DFT results

monoclinic Cl4 I2 Re1 Tl2 (C2/m, monoclinic) was studied in r2SCAN+rVV10, where its Tl-site Vzz equals 6.95 ×10²¹ V/m², its asymmetry parameter of the electric field gradient at Tl equals 0.01, its Re-site Vzz equals 13.2 ×10²¹ V/m², its asymmetry parameter of the electric field gradient at Re equals 0.04, its unsigned quadrupole coupling constant (QCC) of Re equals 620 MHz and its highest nuclear quadrupole resonance frequency of rhenium equals 186 MHz.